First-principles data

With r2SCAN+rVV10, we obtain for the reaction O-H* + SiH3(NiPr2) → O-SiH2(NiPr2)* + H2 (first ligand exchange) on OH-terminated α-cristobalite SiO2(101) with 4.9 OH nm⁻² as single silanols (1.63 nm² cell) (remark: this method missed its lab check on barriers) an energy barrier relative to the adsorbed reactants of 1.56 eV, a ΔETS (vs. separated reactants) of 0.69 eV, an E(TS) − E(adsorbed products) of 2.29 eV and a largest energy rise from any state to any later state along the reaction coordinate, including product desorption of 1.56 eV.
Calculations on the etch step (*Si)2(*SiH)Si(CH3) + HCl(g) → (*Si)2SiCl(CH3) + *SiH2 (HCl breaking the Si-Si dimer bond) on Si(100)-(2×1):H with one H per dimer atom (1.18 nm² cell) with HSE06-D3(BJ)//r2SCAN+rVV10 (remark: r2SCAN+rVV10 missed its lab check on barriers) yield an activation barrier relative to the adsorbed reactants of 1.35 eV, a ΔETS vs. isolated reactants of 1.17 eV, an energy barrier for the reverse reaction of 1.85 eV and an overall energy barrier (largest rise from any state to a later one) of 1.35 eV.